First-principles data

## GaN, Si_Ga–V_Ga pair, spin-1 center in the 0 charge state, symmetry close to C1
r2SCAN on HSE06 geometries results
remark: the ground state is unsure
summed spin population Σρ(Ga): -0.04 electrons
summed spin population Σρ(N): 2.03 electrons
summed spin population Σρ(Si): 0.00 electrons

## InGaZnO4 (space group P2/m), N on O's site, Ga and Zn ordered in rows, charge 0, spin 1/2, on the O site with 2 Ga and 2 Zn at a mean 2.03 Å, about Cs symmetry
DD-PBE0 on HSE06 geometries results
summed spin population Σρ(Ga): -0.01 electrons
summed spin population Σρ(In): 0.00 electrons
summed spin population Σρ(N): 0.84 electrons
summed spin population Σρ(O): 0.15 electrons
summed spin population Σρ(Zn): 0.02 electrons